one added water molecule (whole or as two hydroxyls) in amorphous In-Zn oxide (In:Zn = 1:2), average over sites adjacent to voids | r2SCAN (remark: a learned potential made the glass; not checked against measurements, and a related check on crystals missed) | energy as two hydroxyls less that as the whole molecule: -0.66 eV
one added water molecule (whole or as two hydroxyls) in amorphous In-Zn oxide (In:Zn = 1:3), at a site beside a void where it rests at charge 0 as two hydroxyls, with O bonded to Zn at 1.95 Å, Zn at 2.09 Å, Zn at 2.13 Å, and O bonded to Zn at 2.01 Å, In at 2.19 Å, Zn at 2.46 Å | HSE06 (relaxed in HSE06) (remark: a learned potential made the glass; not checked against measurements, and a related check on crystals missed; one site in one model; includes a lasting rearrangement of the glass) | energy as two hydroxyls less that as the whole molecule: -0.70 eV
incorporated water (one molecule, as H2O or two hydroxyls) in amorphous In-Ga-Zn-O with [In]:[Ga]:[Zn] = 1:3:2, at a site beside a void where it rests at charge 0 as two hydroxyls, with O bonded to Ga at 1.89 Å, Zn at 2.00 Å, Zn at 2.28 Å, and O bonded to Ga at 1.94 Å, Zn at 1.99 Å | HSE06 (relaxed in HSE06) (remark: a learned potential made the glass; not checked against measurements, and a related check on crystals missed; one site in one model) | energy as two hydroxyls less that as the whole molecule: -0.91 eV
one excess H2O in molecular or dissociated (2 OH) form in a-InGaZnO₄ with its density lowered to 4.75 g/cm³, at a site beside a void where it rests at charge 0 as two hydroxyls, with O bonded to In at 2.08 Å, In at 2.10 Å, and O bonded to In at 2.03 Å | HSE06 (remark: a learned potential made the glass; not checked against measurements, and a related check on crystals missed; one site in one model) | energy as two hydroxyls less that as the whole molecule: -0.50 eV
incorporated water (one molecule, as H2O or two hydroxyls) in amorphous In-Ga-Zn-O with [In]:[Ga]:[Zn] = 1:4:1, at a site beside a void where it rests at charge 0 as two hydroxyls, with O bonded to Ga at 1.90 Å, Zn at 2.08 Å, In at 2.38 Å, and O bonded to Zn at 1.96 Å, Zn at 2.11 Å, In at 2.28 Å | HSE06 (remark: a learned potential made the glass; not checked against measurements, and a related check on crystals missed; one site in one model; includes a lasting rearrangement of the glass) | energy as two hydroxyls less that as the whole molecule: -0.13 eV
one added water molecule (whole or as two hydroxyls) in amorphous In-Ga-Zn oxide (In:Ga:Zn = 2:1:1), at a site beside a void where it rests at charge 0 as two hydroxyls, with O bonded to In at 2.14 Å, In at 2.14 Å, and O bonded to Zn at 2.06 Å, In at 2.12 Å | DD-PBE0 (remark: a learned potential made the glass; not checked against measurements, and a related check on crystals missed; one site in one model) | energy as two hydroxyls less that as the whole molecule: -0.46 eV
incorporated water (one molecule, as H2O or two hydroxyls) in amorphous In-Ga-Zn-O with [In]:[Ga]:[Zn] = 4:1:1, at a site beside a void where it rests at charge 0 as two hydroxyls, with O bonded to Ga at 2.04 Å, In at 2.34 Å, In at 2.38 Å, and O bonded to In at 2.21 Å, In at 2.24 Å, In at 2.28 Å | DD-PBE0 (remark: a learned potential made the glass; not checked against measurements, and a related check on crystals missed; one site in one model) | energy as two hydroxyls less that as the whole molecule: -0.70 eV
one added water molecule (whole or as two hydroxyls) in amorphous Ga-Zn oxide (Ga:Zn = 1:5), at a site beside a void where it rests at charge 0 as two hydroxyls, with O bonded to Zn at 1.94 Å, Zn at 2.01 Å, Zn at 2.36 Å, and O bonded to Zn at 2.12 Å, Zn at 2.13 Å, Zn at 2.14 Å | HSE06 (remark: a learned potential made the glass; not checked against measurements, and a related check on crystals missed; one site in one model) | energy as two hydroxyls less that as the whole molecule: -0.76 eV